Within r2SCAN, the tetragonal Pt3Cu4(100) surface (I4/mmm) (5.5 Å thin film) is found to have a computed band gap of 0.00 eV.

Within optB86b-vdW, Va_Ta× in rhombohedral TaBSe (R-3m) (supercell size: 24 atoms, reference: pure elements) (remark: doubtful: it includes the strain energy of another functional's geometry) is found to have a defect formation energy of 4.55 eV.

Within r2SCAN, the tetragonal CuInSn(100) surface (P4/nmm) (11.2 Å thin film) is found to have a mean distance to the nearest neighbour of 2.699 Å, a distance between the film's outermost nuclei of 9.303 Å and a shortest distance between two atoms of 2.604 Å.

orthorhombic La2Cu2O5 (Pbam) was studied in LDA (remark: doubtful: it includes the strain energy of another functional's geometry), where its energy of formation equals -2.51 eV/atom.

the trigonal Co2AgAl(11-20) surface (P3m1) (6.7 Å thin film) was studied in r2SCAN+rVV10, where its density of states within about 0.2 eV of the Fermi level equals 0.517 states/eV per atom, its spin polarisation near the Fermi level equals -45.50 % and its largest spin moment on one atom equals 2.147 μB.

Within r2SCAN, a film, in (111) orientation, of TiRh3 (with a thickness of about 13 Å) is found to have a work function of 4.65 eV.

Within HSE06, the tetragonal W4Ir5Zn(101) surface (P4/mmm) (11.0 Å thin film) is found to have a computed band gap of 0.00 eV.

tetragonal NiCu2Al3 (P4/mmm) was studied in r2SCAN, where its lattice constant a equals 2.903 Å, its lattice constant c equals 8.883 Å, its density equals 5.916 g/cm³, its mean distance to the nearest neighbour equals 2.513 Å and its shortest distance between two atoms equals 2.478 Å.

the orthorhombic MgPd2As(001) surface (Pnma) (11.2 Å thin film) was studied in HSEsol, where its work function equals 4.62 eV.

Within r2SCAN, monoclinic ordered Cd0.8Hg0.2O (C2/m) is found to have a volume of 13.3 Å³/atom.

S_Te (next to 3 Sb) in trigonal BiSb2Te3 (P-3m1) (site fraction 1/24) was studied in LDA (remark: doubtful: it includes the strain energy of another functional's geometry), where its substitution energy equals -0.04 eV.

Within HSE06, monoclinic Fe3Co2Ga (C2/m) (remark: doubtful: the cell and its end members may not have kept one structure) is found to have an energy of mixing from Co5Ga and Fe5Ga in the C2/m structure of -94.42 meV/atom.

Within HSE06, Fe_Cu in L12 Au3Cu (site fraction 1/8) is found to have a density of states within about 0.4 eV of the Fermi level of 0.305 states/eV per atom, a spin polarisation near the Fermi level of -20.54 %, a net spin moment of the cell of 3.478 μB and a largest spin moment on one atom of 3.647 μB.

Within r2SCAN+SOC, Al_La× in cubic La3AlO (Pm-3m) (40-atom supercell) is found to have a density of states within about 0.4 eV of the Fermi level of 0.658 states/eV per atom.

Within HSE06, monoclinic NiRh7Pd2 (C2) (remark: doubtful: the cell isn't fully relaxed) is found to have a computed band gap of 0.00 eV.

Within r2SCAN, a neutral H interstitial in rock-salt YP (Fm-3m) (32-atom cell) is found to have a density of states within about 0.4 eV of the Fermi level of 0.108 states/eV per atom.